DFT results

Calculations on an iodine-on-tellurium substitution in PbSnSe2Te (R3m, #160) (1 out of 7) with optB88-vdW yield a N(E) within ~0.4 eV of EF of 0.492 states/eV per atom.

With PBE, we obtain for a neutral missing nitrogen atom in ZrTiN2 (R-3m, #166) (28 atoms per supercell) an avg. 1NN radial relaxation around the defect (+ outward, − inward) of 0.087 Å and a largest displacement of a host atom of 0.123 Å.

With PBE, we obtain for a sheet of HfSSe (Cm) (1 layer) (remark: doubtful) a me* of 0.36 m₀.

Calculations on Cd3F2Cl4 (I4/mmm) with PBE (remark: doubtful) yield a reciprocal of the direction-averaged inverse hole effective mass of 0.906 m₀.